First-principles data

rutile GeO2
functional: PBE+D3(BJ)
energy of formation: -1.59 eV per atom
experimental value: formation enthalpy = -138.7 kcal/mol, or -2.005 eV/atom (tetragonal, 298 K)

Sn2CaLi (F-43m, no. 216)
functional: PW91
energy of formation: -0.29 eV per atom

TaPb3PO8 (R3m, no. 160)
functional: rev-vdW-DF2
energy of formation: -2.05 eV per atom

PtTaS2Se2 (C2/m, no. 12)
functional: MS2
remark: doubtful: it includes the strain energy of another functional's geometry
energy of formation: -0.53 eV per atom

Na3ScAs2 (Cmmm)
functional: DFT-r2SCAN
energy of formation: -0.57 eV per atom

In2Te5 (I4/m, no. 87)
functional: DFT-PBE
energy of formation: -0.23 eV per atom
experimental value: In2Te5 (phase not stated): formation enthalpy = -175.3 kJ/mol, or -0.2596 eV/atom (298.15 K)

RuB4 (Pnnm, no. 58)
functional: PET-OMat-S (machine-learned potential)
energy of formation: 0.00 eV per atom

PdFeCo3Ni3 (P4mm)
functional: DFT-PBEsol
remark: doubtful: it includes the strain energy of another functional's geometry
energy of formation: 0.03 eV per atom